Computed values

Task: estimate the DFT (r2SCAN) result for orthorhombic Sc2Fe5C4 [Fmmm].
Answer: nearest-neighbour bond length d(Fe–C) 1.89 Å and nearest-neighbour bond length d(Sc–C) 2.50 Å

Q: What does DFT (r2SCAN) give for tetragonal Ba4Sr4Mg [I4/m]?
A: The nearest-neighbour bond length d(Ba–Mg) is 3.83 Å and the closest Sr–Sr contact distance is 4.16 Å.

Q: What does r2SCAN+U give for SrCo3(PO4)3 [Imma]?
A: The nearest-neighbour bond length d(P–O) is 1.52 Å, the nearest-neighbour bond length d(Co–O) is 1.95 Å and the nearest-neighbour bond length d(Sr–O) is 2.64 Å.

Q: What does DFT (r2SCAN) give for tetragonal ScPd3In2 [P4/mmm]?
A: The nearest-neighbour bond length d(Sc–Pd) is 2.82 Å and the nearest-neighbour bond length d(Pd–In) is 2.84 Å.

Q: What does DFT (r2SCAN) give for hexagonal SrAl3 [P63/mmc]?
A: The closest Al–Al contact distance is 2.76 Å and the nearest-neighbour bond length d(Sr–Al) is 3.35 Å.

Task: estimate the DFT (r2SCAN) result for monoclinic Ti3Ta2Co2 [C2/m].
Answer: nearest-neighbour bond length d(Ti–Co) 2.41 Å and nearest-neighbour bond length d(Ta–Co) 2.58 Å

Q: What does r2SCAN+rVV10 give for monoclinic C16H16ClNO2S2 [Pc]?
A: The nearest-neighbour bond length d(C–H) is 1.08 Å, the nearest-neighbour bond length d(C–O) is 1.21 Å, the nearest-neighbour bond length d(C–N) is 1.34 Å, the closest C–C contact distance is 1.36 Å, the nearest-neighbour bond length d(C–S) is 1.67 Å and the nearest-neighbour bond length d(C–Cl) is 1.73 Å.

Task: estimate the r2SCAN+rVV10 result for monoclinic Ti2Se3S [Pm].
Answer: nearest-neighbour bond length d(Ti–S) 2.41 Å and nearest-neighbour bond length d(Ti–Se) 2.54 Å

Task: estimate the DFT (r2SCAN) result for tetragonal Ca2Au4InSi3 [P-4m2].
Answer: nearest-neighbour bond length d(Au–Si) 2.39 Å, nearest-neighbour bond length d(Au–In) 2.72 Å and nearest-neighbour bond length d(Ca–Si) 3.24 Å

Task: estimate the DFT (r2SCAN) result for monoclinic Mg17AuAl11 [Cm].
Answer: nearest-neighbour bond length d(Au–Al) 2.61 Å, closest Al–Al contact distance 2.66 Å, nearest-neighbour bond length d(Mg–Au) 2.81 Å, nearest-neighbour bond length d(Mg–Al) 2.87 Å and closest Mg–Mg contact distance 3.00 Å

Q: What does DFT (r2SCAN) give for trigonal BaMgZn2In2 [P-3m1]?
A: The nearest-neighbour bond length d(Zn–In) is 2.69 Å, the nearest-neighbour bond length d(Mg–Zn) is 3.08 Å and the nearest-neighbour bond length d(Ba–In) is 3.62 Å.

Task: estimate the r2SCAN+U+rVV10 result for monoclinic Ce2NiF10·8H2O [P21/c].
Answer: nearest-neighbour bond length d(O–H) 0.97 Å, nearest-neighbour bond length d(H–F) 1.65 Å, nearest-neighbour bond length d(Ni–O) 2.04 Å and nearest-neighbour bond length d(Ce–F) 2.19 Å

Q: What does DFT (r2SCAN) give for Ti2TaCu [P4/mmm]?
A: The nearest-neighbour bond length d(Ti–Cu) is 2.69 Å and the closest Ta–Ta contact distance is 2.89 Å.

Q: What does DFT (r2SCAN) give for V2Co3Zn [P4/mmm]?
A: The nearest-neighbour bond length d(V–Co) is 2.44 Å and the nearest-neighbour bond length d(Co–Zn) is 2.52 Å.

Task: estimate the r2SCAN+rVV10 result for C8H7N5O2 [P-1].
Answer: nearest-neighbour bond length d(C–H) 1.08 Å, nearest-neighbour bond length d(O–N) 1.23 Å, closest N–N contact distance 1.31 Å, nearest-neighbour bond length d(C–N) 1.34 Å and closest C–C contact distance 1.38 Å

Q: What does DFT (r2SCAN) give for orthorhombic SrNiZr2N4 [Cmcm]?
A: The nearest-neighbour bond length d(Ni–N) is 1.92 Å, the nearest-neighbour bond length d(Zr–N) is 2.14 Å and the nearest-neighbour bond length d(Sr–N) is 2.59 Å.